First-principles data

Q: What does HSE06 hybrid DFT give for the Be_Zn defect in zinc monoxide (ZnO) (uncharged)?
A: The on-site spring constant k_min of beryllium in the most compliant direction is 10.6 eV/Å², the middle eigenvalue of the on-site force-constant matrix of Be is 10.6 eV/Å² and the on-site force constant of Be along the stiffest direction is 11.1 eV/Å².

Task: estimate the r2SCAN meta-GGA result for Be on Zn's site in ZnInGaO4 [R3m] (ordered model, neutral).
Answer: on-site spring constant k_min of beryllium in the most compliant direction 9.1 eV/Å², middle eigenvalue of the on-site force-constant matrix of Be 9.1 eV/Å² and on-site force constant of Be along the stiffest direction 10.2 eV/Å²

Task: estimate the DFT (PBEsol) result for the Be_Al defect in aluminium nitride (AlN) (charge state -1).
Answer: on-site spring constant k_min of beryllium in the most compliant direction 9.5 eV/Å², middle eigenvalue of the on-site force-constant matrix of Be 9.5 eV/Å² and on-site force constant of Be along the stiffest direction 9.7 eV/Å²

Q: What does r2SCAN meta-GGA give for the Be_C defect in 4H-carborundum [No. 186] (4H, Be_C(k), q = +4, Be atom relaxed off-site, akin to an Be_i–vacancy complex)?
A: The on-site spring constant k_min of beryllium in the most compliant direction is 8.6 eV/Å², the middle eigenvalue of the on-site force-constant matrix of Be is 12.6 eV/Å² and the on-site force constant of Be along the stiffest direction is 12.9 eV/Å².

Task: estimate the r2SCAN meta-GGA result for Be on Ge's site in zinc-blende GeSi [F-43m] (ordered model, charge -2).
Answer: onsite force constant Φii of the beryllium atom along any direction 9.7 eV/Å²

Task: estimate the DFT (PBEsol) result for Be on B's site in cubic BAs [F-43m] (charge -1).
Answer: onsite force constant Φii of the beryllium atom along any direction 13.8 eV/Å²

Task: estimate the DFT (PBEsol) result for the Be_Zn defect in zinc monoselenide (ZnSe) (uncharged) (remark: a lower structure may have been missed; this charge state may not be the stable one).
Answer: onsite force constant Φii of the beryllium atom along any direction 6.4 eV/Å²